Computed values

* ordered Mg0.75Hg0.25S (space group Cmmm), substitutional P impurity at the S site (next to 2 Hg and 4 Mg), 1 in every 16 substituted: r2SCAN+D4 (remark: doubtful: the moment doesn't fit the electron count, so bands are partly filled on this k-mesh) computed widest gap near the Fermi level 0.517 eV, computed gap between filled and empty levels 0.000 eV
* SrAl4O7 (strontium dialuminate) (space group C2/c): WC computed widest gap near the Fermi level 3.836 eV, computed gap between filled and empty levels 3.836 eV [experimental value: SrAl4O7 (C2/c): optical gap 5.11 eV (powder, doped with 15% Dy3+, combustion synthesis, UV absorption)]
* YSc3Al2N6 (space group P-3m1), neutral Y vacancy, 48-site supercell: r2SCAN0 (remark: doubtful: the moment doesn't fit the electron count, so bands are partly filled on this k-mesh) computed widest gap near the Fermi level 1.347 eV, computed gap between filled and empty levels 0.000 eV, net spin moment of the cell 1.5 μB, largest spin moment on one atom 0.231 μB
* BaNiO3 (barium nickelate) (space group P63mc), substitutional Pd impurity at the Ni site, 1 in every 6 substituted: r2SCAN0 (remark: doubtful) computed widest gap near the Fermi level 4.438 eV, computed gap between filled and empty levels 4.438 eV
* In2Al4As3Sb3 (space group P3m1), substitutional Bi impurity at the Sb site (site 3 of 3), 1 in every 12 substituted: DFT-HSE06 computed widest gap near the Fermi level 0.248 eV, computed gap between filled and empty levels 0.248 eV
* Li5GaS4 (space group P21/m), substitutional Se impurity at the S site (site 1 of 3), 1 in every 16 substituted: DFT-HSE06 computed widest gap near the Fermi level 3.861 eV, computed gap between filled and empty levels 3.861 eV
* In4Al3As7 (space group Imm2): DFT-PBEsol computed widest gap near the Fermi level 0.260 eV, computed gap between filled and empty levels 0.260 eV
* H2InPO5 (space group P-1), neutral O vacancy (site 5 of 5), 36-site supercell: RS-DDH computed widest gap near the Fermi level 6.327 eV, computed gap between filled and empty levels 6.327 eV
* ordered MgZr0.5Ti0.5O3 (space group P4mm): DFT-HSE06 computed widest gap near the Fermi level 4.656 eV, computed gap between filled and empty levels 4.656 eV
* Cu2CdSnTe4 (space group I-42m): M06-HF (remark: doubtful) computed widest gap near the Fermi level 5.478 eV
* ordered Sr0.5Ca0.5UO4 (space group P2/m): PBEsol+U computed widest gap near the Fermi level 2.751 eV, computed gap between filled and empty levels 2.751 eV
* UCd2O5 (space group C2/c): DFT-HSE06 computed widest gap near the Fermi level 3.854 eV, computed gap between filled and empty levels 3.854 eV
* ordered Mg0.5Zn0.5S0.5Se0.5 (space group Cm), substitutional P impurity at the Se site (next to 4 Zn), with 11.1% phosphorus: mTASK computed widest gap near the Fermi level 3.744 eV, computed gap between filled and empty levels 0.000 eV
* Ag2SbAlS4 (space group P1), neutral S vacancy (site 4 of 4), 32-site supercell: DD-r2SCANH computed widest gap near the Fermi level 1.955 eV, computed gap between filled and empty levels 1.955 eV
* ordered In0.25Al0.75P0.5As0.5 (space group P3m1): DD-r2SCANH computed widest gap near the Fermi level 2.513 eV, computed gap between filled and empty levels 2.513 eV
* Cd3PI3 (space group Pm), Si substituting for P, 1 in 4: DFT-PBEsol (remark: doubtful: the moment doesn't fit the electron count, so bands are partly filled on this k-mesh) computed widest gap near the Fermi level 0.759 eV, computed gap between filled and empty levels 0.000 eV